DFT results

optB86b-vdW gives NNbZr (space group P4/nmm) (remark: doubtful: it includes the strain energy of another functional's geometry) an enthalpy of formation of -1.27 eV atom⁻¹.
BLYP gives a slab model of the (11-20) surface of Ag2AlBa (film thickness ~11 Å, plane indexed on the ordered lattice) a calculated band gap of 0.00 eV.
r²SCAN predicts that Ag8Ga2Sb (space group C2/m) (remark: doubtful: the k-mesh, or the interpolation on it, may be too coarse) has an electronic DOS in a window of about ±0.4 eV centered on the Fermi energy of 0.293 states/eV per atom.
RS-DDH gives AgBr3Rb2 (space group Pnma) a calculated width of the largest electronic gap close to EF of 5.486 eV and a calculated HOMO-LUMO energy gap ΔEHL of 5.486 eV.
LDA gives ZrCoGe (space group P4/nmm) an electronic DOS in a window of about ±0.2 eV centered on the Fermi energy of 0.884 states/eV per atom.
r²SCAN+SOC gives the (001) surface plane of AuZr8 (space group I4/mmm) (slab thickness = 4.2 Å) (remark: doubtful: it includes the strain energy of another functional's geometry) a surface energy γ of 1.46 J m⁻².
r²SCAN predicts that Sn incorporated on the Si sublattice in C2SiTi2W (space group P63/mmc) (1/8 substitution) has an energy of substitution of 0.54 eV.
r²SCAN predicts that Ge incorporated on the Sn sublattice (site 5 of 5) in NbNi5Sn5Zr4 (space group R3m) (1/15 substitution) has an a-axis lattice constant of 4.289 Å, a c of 52.57 Å, a doped-site bond distance d_avg, averaged over the 4 nearest neighbours of 2.577 Å and a volume change per atom of -0.783 %.
GGA-PBEsol gives Ag substituting for Cd in CdIn2O4 (space group I41/amd) (1 in 4) a net spin magnetization integrated over the cell of 1 μ_B and a maximum local spin moment of 0.353 μ_B.
r²SCAN predicts that Zr substituting for Ca in Ba2SrCa (space group F-43m) (1 in 8) has an electronic DOS in a window of about ±0.4 eV centered on the Fermi energy of 1.411 states/eV per atom.
r²SCAN gives P incorporated on the Se sublattice (next to 6 Pb) in Pb3S2Se2Sn (space group Pmm2) (1/8 substitution) an energy of substitution of 1.84 eV.
LDA predicts that Ga2BAs3 (space group I-4m2) has a calculated band gap of 0.55 eV.
GGA-PBEsol predicts that La incorporated on the U sublattice in RuSiU (space group Pnma) (1/8 substitution) (remark: doubtful: the cells may be in different spin or electronic states, so their differences needn't come from the stated change) has an energy of substitution of -0.34 eV.
rev-vdW-DF2 predicts that the (001) surface plane of pyrite-type GeN2 (slab thickness = 11.7 Å) has a surface energy γ of 1.95 J m⁻².
HSE06 predicts that AlHf5 (space group P-62m) (remark: doubtful: it includes the strain energy of another functional's geometry) has an enthalpy of formation of -0.12 eV atom⁻¹.
GGA-PBEsol predicts that a slab model of the (100) surface of Al2AsInP2 (film thickness ~8 Å, plane indexed on the ordered lattice) has an electron affinity (EA) of 4.27 eV.